{"formula": "Ti₅Ga₂Sn", "sg": "Fmmm", "case": "neutral Sn_Ti defect (site 3 of 3), relative to the pure elements, supercell of 32 atoms", "xc": "DFT (PBEsol)", "defect formation energy [eV]": 0.89}
{"formula": "ordered CdS₀.₆₂₅Te₀.₃₇₅", "sg": "Cm", "case": "neutral V_S defect (site 4 of 5), relative to the pure elements, supercell of 32 atoms", "xc": "hybrid DFT (HSE06)", "defect formation energy [eV]": 2.95}
{"formula": "La₃Ir₃Ga₂", "sg": "P2₁/m", "case": "neutral Ga_Ir defect (8-fold site), relative to the pure elements, supercell of 32 atoms", "xc": "SOGGA", "remark": "doubtful: it includes the strain energy of another functional's geometry", "defect formation energy [eV]": 0.17}
{"formula": "BaZrGeO₅", "sg": "C2/c", "case": "neutral V_Ba defect, relative to the pure elements, supercell of 32 atoms", "xc": "SevenNet-l3i5 (machine-learned potential)", "defect formation energy [eV]": 8.89}
{"formula": "ordered Mg₀.₅Zn₀.₅SnO₂", "sg": "Pm", "case": "neutral V_O defect (site 1 of 4), relative to the pure elements, supercell of 32 atoms", "xc": "r2SCAN+rVV10", "defect formation energy [eV]": 4.53}
{"formula": "ordered Hf₀.₆Zr₀.₄Se₁.₂Te₀.₈", "sg": "P3m1", "case": "neutral V_Zr defect (site 2 of 2), relative to the pure elements, supercell of 45 atoms", "xc": "r2SCAN+D3(BJ)", "remark": "doubtful", "defect formation energy [eV]": 5.17}
{"formula": "HfNbCN", "sg": "P3m1", "case": "neutral Hf vacancy (next to 6 N), 32-atom cell, from the pure elements", "xc": "rev-vdW-DF2", "remark": "doubtful: it includes the strain energy of another functional's geometry", "defect formation energy [eV]": 4.06}
{"formula": "ordered Ga₀.₅Al₀.₅As₀.₂₅Sb₀.₇₅", "sg": "Cm", "case": "neutral V_Sb defect (site 3 of 6), relative to the pure elements, supercell of 48 atoms", "xc": "DFT (r2SCAN)", "remark": "doubtful", "defect formation energy [eV]": 3.31}
{"formula": "ordered Hf₀.₈Zr₀.₂S₀.₂Se₁.₈", "sg": "P3m1", "case": "neutral Zr_Hf defect (site 2 of 4), relative to the pure elements, supercell of 45 atoms", "xc": "r2SCAN+D3(BJ)-ATM", "remark": "doubtful: it includes the strain energy of another functional's geometry", "defect formation energy [eV]": -0.07}
{"formula": "MgO₈Cl₂", "sg": "P2₁/c", "case": "neutral V_O defect (site 1 of 4), relative to the pure elements, supercell of 44 atoms", "xc": "SevenNet-0 (machine-learned potential)", "defect formation energy [eV]": 0.35}
{"formula": "Ge7Si", "sg": "Pm", "case": "neutral Ge vacancy (site 12 of 14), 64-atom cell, Ge-rich", "xc": "TPSS", "remark": "doubtful: it includes the strain energy of another functional's geometry", "defect formation energy [eV]": 1.48}
{"formula": "K3AuSe2", "sg": "R-3c", "case": "neutral Se interstitial, 24-atom cell, from the pure elements", "xc": "optPBE-vdW", "remark": "doubtful: it includes the strain energy of another functional's geometry", "defect formation energy [eV]": 0.55}
{"formula": "Y₂MnPt₃Al₄", "sg": "P-4m2", "case": "neutral Mn_Pt defect (4-fold site), relative to the pure elements, supercell of 30 atoms", "xc": "MACE-MPA-0 (machine-learned potential)", "defect formation energy [eV]": 2.16}
{"formula": "CdZn₂S₂Te", "sg": "P3m1", "case": "neutral V_Te defect, relative to the pure elements, supercell of 24 atoms", "xc": "DFT (PBEsol)", "defect formation energy [eV]": 2.86}
{"formula": "YRh₂As₂", "sg": "P4/nmm", "case": "neutral Rhᵢ defect, relative to the pure elements, supercell of 30 atoms", "xc": "DFT (PBEsol)", "defect formation energy [eV]": 1.92}
{"formula": "Ta₂W₃C₅", "sg": "P-6m2", "case": "neutral V_W defect (site 2 of 2), relative to the pure elements, supercell of 40 atoms", "xc": "hybrid DFT (HSE06)", "remark": "doubtful: it includes the strain energy of another functional's geometry", "defect formation energy [eV]": 6.77}
{"formula": "YAg5", "sg": "F-43m", "case": "neutral Y vacancy, 24-atom cell, Ag-rich", "xc": "vdW-DF-cx", "remark": "doubtful: it includes the strain energy of another functional's geometry", "defect formation energy [eV]": 2.31}
{"formula": "MnFe₄Co", "sg": "P3m1", "case": "neutral Mn_Co defect, relative to the pure elements, supercell of 54 atoms", "xc": "PET-OMat-S (machine-learned potential)", "defect formation energy [eV]": -0.18}
{"formula": "MgRuFeP₂", "sg": "I-4m2", "case": "neutral Fe_Mg defect, relative to the pure elements, supercell of 25 atoms", "xc": "PET-OMat-S (machine-learned potential)", "defect formation energy [eV]": 1.99}
{"formula": "Ba₂WAlO₆", "sg": "I4/mmm", "case": "neutral V_O defect, relative to the pure elements, supercell of 30 atoms", "xc": "hybrid DFT (HSE06)", "remark": "doubtful: it includes the strain energy of another functional's geometry", "defect formation energy [eV]": 6.10}
{"formula": "ordered Ta₀.₆Nb₀.₄W", "sg": "P2/m", "case": "neutral Nb_W defect (next to 2 Nb, 2 Ta and 4 W), relative to the pure elements, supercell of 40 atoms", "xc": "MACE-MPA-0 (machine-learned potential)", "defect formation energy [eV]": 0.11}
{"formula": "ZrSnS₃Se", "sg": "Cm", "case": "neutral V_S defect (site 3 of 3), relative to the pure elements, supercell of 36 atoms", "xc": "PET-OMAD-S+D3(BJ) (machine-learned potential)", "defect formation energy [eV]": 1.78}
{"formula": "ordered Si₀.₅Sn₀.₅", "sg": "Imm2", "case": "neutral V_Si defect (site 4 of 5), tin-rich, 30 atoms/cell", "xc": "vdW-DF3-opt2", "remark": "doubtful: it includes the strain energy of another functional's geometry", "defect formation energy [eV]": 1.42}
{"formula": "ordered In₀.₁₂₅Ga₀.₇₅Al₀.₁₂₅P", "sg": "P1", "case": "neutral V_P defect (site 6 of 8), relative to the pure elements, supercell of 32 atoms", "xc": "hybrid DFT (HSE06)", "remark": "doubtful: it includes the strain energy of another functional's geometry", "defect formation energy [eV]": 2.30}
{"formula": "Sn₄GeSi₉", "sg": "Cm", "case": "neutral Oᵢ defect, relative to the pure elements, supercell of 42 atoms", "xc": "DFT (r2SCAN)", "remark": "doubtful: a reported test of magnetic order or of stability may not show what is said of it", "defect formation energy [eV]": -2.84}
{"formula": "ordered LaAg₂In₀.₅Ga₁.₅", "sg": "P-4m2", "case": "neutral V_La defect, relative to the pure elements, supercell of 30 atoms", "xc": "r2SCAN+D3(BJ)-ATM", "defect formation energy [eV]": 4.04}
{"formula": "ScAg₃Al₂", "sg": "P6₃/mmc", "case": "neutral Cᵢ defect, relative to the pure elements, supercell of 36 atoms", "xc": "DFT (PBEsol)", "defect formation energy [eV]": 0.94}
{"formula": "MnCo₃Ga₂", "sg": "P-3m1", "case": "neutral Co_Ga defect (site 1 of 3), relative to the pure elements, supercell of 36 atoms", "xc": "SOGGA", "remark": "doubtful: it includes the strain energy of another functional's geometry", "defect formation energy [eV]": 1.73}
{"formula": "W2MoGe2Si4", "sg": "I4mm", "case": "neutral W-on-Mo antisite, 36-atom cell, from the pure elements", "xc": "DFT (r2SCAN)", "defect formation energy [eV]": 0.57}
{"formula": "Mg₂WRh₃", "sg": "P4/mmm", "case": "neutral V_Mg defect, relative to the pure elements, supercell of 24 atoms", "xc": "DFT (r2SCAN)", "defect formation energy [eV]": 2.76}
{"formula": "Pt₂Cu₃Zn₃", "sg": "Pmmm", "case": "neutral Cu_Pt defect, relative to the pure elements, supercell of 32 atoms", "xc": "r2SCAN+SOC", "remark": "doubtful: it includes the strain energy of another functional's geometry", "defect formation energy [eV]": 1.26}
{"formula": "Zr3S", "sg": "P1", "case": "neutral Zr vacancy (13-fold site), 32-atom cell, S-rich", "xc": "DFT (PBEsol)", "defect formation energy [eV]": 0.66}